{"compound": "monoclinic hafnium dioxide", "space_group": "P21/c", "system": "Mg_Hf-Cu_i associate, most favourable atomic arrangement for each defect charge", "method": "DFT-r2SCAN", "remark": "the supercell may bias an open shell's anisotropy; not checked against measurements", "slope of the formation energy with tensile biaxial strain in the (001) plane (charge 0) [meV/%]": -70, "slope of the formation energy with tensile strain under uniaxial stress along [100] (charge 0) [meV/%]": -69}
{"compound": "InGaZnO4 (indium gallium zinc oxide)", "space_group": "P2/m", "system": "N_O-W_In associate, cation-ordered cell, minimum-energy defect configuration for every charge state", "method": "DD-r2SCAN", "remark": "the supercell may bias an open shell's anisotropy; not checked against measurements", "slope of the formation energy with tensile biaxial strain in the (001) plane (charge +1, Fermi level at the valence band top) [meV/%]": 137, "slope of the formation energy with tensile strain under uniaxial stress along [100] (charge +1, Fermi level at the valence band top) [meV/%]": 47}